Computed values

Compound	Symmetry	Functional	Result
Sc2CuKS4	Cmcm	the study of doping limits (r2SCAN, against HSE06's band edges)	p-type pinning energy relative to the VBM -0.25 eV; n-type Fermi-level limit below E_C 0.28 eV
ZnBeSe2	Pmc21	the study of doping limits (r2SCAN+rVV10, against HSE06's band edges)	p-type pinning energy relative to the VBM -0.79 eV; n-type Fermi-level limit below E_C 1.00 eV
ZnYAsO	R-3m	the study of doping limits (r2SCAN+rVV10, against HSE06's band edges)	p-type pinning energy relative to the VBM -1.07 eV; n-type Fermi-level limit below E_C 0.63 eV
monoclinic BiBa2SbO6	-	the study of doping limits (r2SCAN, against HSE06's band edges)	p-type pinning energy relative to the VBM 0.08 eV; n-type Fermi-level limit below E_C 0.94 eV
GaInAu2O4	P-3m1	the study of doping limits (r2SCAN, against HSE06's band edges)	p-type pinning energy relative to the VBM -2.19 eV; n-type Fermi-level limit below E_C 0.01 eV
Mo2Te3Se	P-6m2	the study of doping limits (r2SCAN+rVV10, against HSE06's band edges)	p-type pinning energy relative to the VBM -1.45 eV; n-type Fermi-level limit below E_C -1.69 eV
Ta2BaSe4	Pbcm	the study of doping limits (r2SCAN, against HSE06's band edges)	p-type pinning energy relative to the VBM -1.84 eV; n-type Fermi-level limit below E_C 1.28 eV
Sc2S3	Pnma	the study of doping limits (r2SCAN, against HSE06's band edges)	p-type pinning energy relative to the VBM 0.33 eV; n-type Fermi-level limit below E_C -0.33 eV
Cd8GeSi3O16	C222	the study of doping limits (r2SCAN, against HSE06's band edges)	p-type pinning energy relative to the VBM 0.94 eV; n-type Fermi-level limit below E_C -0.95 eV
Zn3Cd2Se3S2	P2_1	the study of doping limits (r2SCAN, against HSE06's band edges)	p-type pinning energy relative to the VBM -0.35 eV; n-type Fermi-level limit below E_C -0.39 eV; larger of the doping-limit offsets E_C − E_lim(n) and E_lim(p) − E_V -0.35 eV
Ac2Ti3O9	P-3m1	the study of doping limits (r2SCAN, against HSE06's band edges)	p-type pinning energy relative to the VBM 2.28 eV
Ga3InTe4	P2/m	the study of doping limits (r2SCAN+rVV10, against HSE06's band edges)	p-type pinning energy relative to the VBM -0.41 eV
InGa3O3N2	P63/mmc	the study of doping limits (r2SCAN, against HSE06's band edges)	p-type pinning energy relative to the VBM 2.62 eV; n-type Fermi-level limit below E_C -0.60 eV
InSiS3	R-3	the study of doping limits (r2SCAN+rVV10, against HSE06's band edges)	p-type pinning energy relative to the VBM 0.73 eV; n-type Fermi-level limit below E_C -0.15 eV; larger of the doping-limit offsets E_C − E_lim(n) and E_lim(p) − E_V 0.73 eV
AcRhO3	Pnma	the study of doping limits (r2SCAN, against HSE06's band edges)	p-type pinning energy relative to the VBM -2.09 eV; n-type Fermi-level limit below E_C 0.37 eV
K27NaLi4Si32	R3	the study of doping limits (r2SCAN, against HSE06's band edges)	p-type pinning energy relative to the VBM 1.13 eV; n-type Fermi-level limit below E_C 0.43 eV; doping limit (lesser of n-type and p-type) 0.43 eV
Bi2O6S	C2/c	the study of doping limits (r2SCAN, against HSE06's band edges)	p-type pinning energy relative to the VBM 1.06 eV
HfCuNaSe3	P2_1/m	the study of doping limits (r2SCAN, against HSE06's band edges)	p-type pinning energy relative to the VBM -0.62 eV; n-type Fermi-level limit below E_C 0.22 eV
orthorhombic ZnGeN2	Pna21	the study of doping limits (r2SCAN, against HSE06's band edges)	p-type pinning energy relative to the VBM 1.23 eV; n-type Fermi-level limit below E_C -0.02 eV
PdCdLa2O6	P2_1/c	the study of doping limits (r2SCAN, against HSE06's band edges)	p-type pinning energy relative to the VBM 1.01 eV; n-type Fermi-level limit below E_C 0.78 eV; doping limit (lesser of n-type and p-type) 0.78 eV
Sn2ZnSe5	P-1	the study of doping limits (r2SCAN+rVV10, against HSE06's band edges)	p-type pinning energy relative to the VBM 0.42 eV; n-type Fermi-level limit below E_C -0.24 eV
BaS2	C2/c	the study of doping limits (r2SCAN, against HSE06's band edges)	p-type pinning energy relative to the VBM -0.31 eV
GeSi7	I-42m	the study of doping limits (r2SCAN, against HSE06's band edges)	p-type pinning energy relative to the VBM -1.38 eV; n-type Fermi-level limit below E_C -1.27 eV
Ta3TeBr7	P3m1	the study of doping limits (r2SCAN+rVV10, against HSE06's band edges)	p-type pinning energy relative to the VBM -0.15 eV; n-type Fermi-level limit below E_C -0.01 eV
orthorhombic KCN	Pmmn	the study of doping limits (r2SCAN, against HSE06's band edges)	p-type pinning energy relative to the VBM 4.57 eV; n-type Fermi-level limit below E_C 0.51 eV
MgTlI3	Pnma	the study of doping limits (r2SCAN, against HSE06's band edges)	p-type pinning energy relative to the VBM -0.02 eV; n-type Fermi-level limit below E_C 0.59 eV
BaCuScSe3	Cmcm	the study of doping limits (r2SCAN, against HSE06's band edges)	p-type pinning energy relative to the VBM -0.62 eV; n-type Fermi-level limit below E_C 0.39 eV
GeSi3	R-3m	the study of doping limits (r2SCAN, against HSE06's band edges)	p-type pinning energy relative to the VBM -1.52 eV; n-type Fermi-level limit below E_C -1.14 eV
Sn2Sr5P6	Pbam	the study of doping limits (r2SCAN, against HSE06's band edges)	p-type pinning energy relative to the VBM 0.25 eV; n-type Fermi-level limit below E_C -0.64 eV
SnIn2MgAs4	I-4	the study of doping limits (r2SCAN+rVV10, against HSE06's band edges)	p-type pinning energy relative to the VBM 0.57 eV; n-type Fermi-level limit below E_C -0.29 eV
Nb4MgNa2O8	P2/m	the study of doping limits (r2SCAN, against HSE06's band edges)	p-type pinning energy relative to the VBM -0.01 eV; n-type Fermi-level limit below E_C 1.98 eV
Al6Cd2Te11	C2	the study of doping limits (r2SCAN+rVV10, against HSE06's band edges)	p-type pinning energy relative to the VBM 0.67 eV; n-type Fermi-level limit below E_C 0.76 eV; doping limit (lesser of n-type and p-type) 0.67 eV